Simulation summary

compound	space group	case	functional	remark	result
Ru-Cu compound Ru3Cu	Pmmm, no. 47	-	r2SCAN	-	lowest optical phonon at the zone centre (negative if imaginary) 129.4 cm⁻¹; electron-phonon coupling constant λ 0.848; electrons' mean free path at 300 K 2.782 nm
Mg-Zn-Al compound MgZnAl	P-62m, no. 189	-	PET-OMAD-S (machine-learned potential)	-	lowest optical phonon at the zone centre (negative if imaginary) 109.7 cm⁻¹
CsSnH (cesium tin hydride)	Ama2, no. 40	-	AM05	-	lowest optical phonon at the zone centre (negative if imaginary) 35.47 cm⁻¹
K2Sn2TeSe5	P1, no. 1	-	PBEsol	doubtful: it relaxed to a cell whose proportions differ from the given one's by over 8%	lowest optical phonon at the zone centre (negative if imaginary) 34.73 cm⁻¹; mean electronic relative permittivity 7.622; long-wavelength refractive index (mean over directions) 2.761
TiIrCoGe (titanium iridium cobalt germanide)	I-4m2, no. 119	-	PET-OMat-S (machine-learned potential)	-	lowest optical phonon at the zone centre (negative if imaginary) 116.5 cm⁻¹
Sr-Li-Zn compound SrLiZn	P4/nmm, no. 129	in the SrMgZn lattice	r2SCAN	-	lowest optical phonon at the zone centre (negative if imaginary) 65.06 cm⁻¹
Zn2SnGeP4	I-4, no. 82	-	r2SCAN	-	lowest optical phonon at the zone centre (negative if imaginary) 93.18 cm⁻¹
ZrVP	I4/mmm	-	PBEsol	-	lowest optical phonon at the zone centre (negative if imaginary) 149.2 cm⁻¹